DFT results

1. single Co atom adsorbed on a pseudomorphic Ag bilayer on Mo(110): transition-state theory on RPBE with r²SCAN+rVV10's prefactor (remark: not checked against measurements; a lower site may have been missed; the added element's arrangement is assumed; the prefactor is assumed, and may be tenfold off) rate constant kex(25 °C) per path for exchange with a surface atom 2e+06 s⁻¹, rate constant kex(100 °C) per path for exchange with a surface atom 3.6e+07 s⁻¹, rate constant kex(250 °C) per path for exchange with a surface atom 9.5e+08 s⁻¹, rate constant kex(400 °C) per path for exchange with a surface atom 5.9e+09 s⁻¹
2. single W adatom on Al(111) with 0.25 ML Zr substituted into the top layer: transition-state theory on r²SCAN+rVV10 (remark: not checked against measurements; the adatom is only metastable, as it can enter the surface; the search for paths was incomplete; the adatom is metastable, as it's lower once it enters or rearranges the surface; a saddle lies slightly off the traced path; functionals disagree on its spin; the added element's arrangement is assumed; the prefactor is assumed, and may be tenfold off) rate constant kex(25 °C) per path for exchange with a surface atom 2.6e+11 s⁻¹
3. a single Ti adatom on Rh(100): transition-state theory on PBEsol with r²SCAN+rVV10's prefactor (remark: the same calculation in r2SCAN+rVV10 missed its lab check on barriers; the prefactor is assumed, and may be tenfold off) rate constant kex(25 °C) per path for exchange with a surface atom 2.5e-11 s⁻¹, rate constant kex(100 °C) per path for exchange with a surface atom 1e-06 s⁻¹, rate constant kex(250 °C) per path for exchange with a surface atom 0.19 s⁻¹, rate constant kex(400 °C) per path for exchange with a surface atom 160 s⁻¹
4. a single W adatom on Cu(111) with Pt in a quarter of its top layer: transition-state theory on r²SCAN+rVV10 (remark: not checked against measurements; the adatom is metastable, as it's lower once it enters or rearranges the surface; the added element's arrangement is assumed; the prefactor is assumed, and may be tenfold off) rate constant kex(25 °C) per path for exchange with a surface atom 0.00015 s⁻¹, rate constant kex(100 °C) per path for exchange with a surface atom 0.24 s⁻¹, rate constant kex(250 °C) per path for exchange with a surface atom 1100 s⁻¹, rate constant kex(400 °C) per path for exchange with a surface atom 120000 s⁻¹
5. isolated Ti adatom on Pd(100): transition-state theory on RPBE with PBEsol's prefactor (remark: the same calculation in r2SCAN+rVV10 missed its lab check on barriers; the adatom is metastable, as it's lower once it enters or rearranges the surface; the program warned about an electronic state; the slab's magnetism may be an artefact; the prefactor is assumed, and may be tenfold off) rate constant kex(25 °C) per path for exchange with a surface atom 1.3e+08 s⁻¹, rate constant kex(100 °C) per path for exchange with a surface atom 1e+09 s⁻¹, rate constant kex(250 °C) per path for exchange with a surface atom 1.1e+10 s⁻¹, rate constant kex(400 °C) per path for exchange with a surface atom 4e+10 s⁻¹
6. a single Re adatom on Ir(100): transition-state theory on RPBE with r²SCAN+rVV10's prefactor (remark: the same calculation in r2SCAN+rVV10 missed its lab check on barriers; the prefactor is assumed, and may be tenfold off) rate constant kex(25 °C) per path for exchange with a surface atom 23 s⁻¹, rate constant kex(100 °C) per path for exchange with a surface atom 3900 s⁻¹, rate constant kex(250 °C) per path for exchange with a surface atom 1.3e+06 s⁻¹, rate constant kex(400 °C) per path for exchange with a surface atom 3.4e+07 s⁻¹
7. isolated W adatom on Au(111) under 3% biaxial compressive strain: transition-state theory on RPBE with r²SCAN+rVV10's prefactor (remark: not checked against measurements; the adatom is metastable, as it's lower once it enters or rearranges the surface; the prefactor is assumed, and may be tenfold off; only a scale, as the barrier is under 3 kT) rate constant kex(400 °C) per path for exchange with a surface atom 1.3e+11 s⁻¹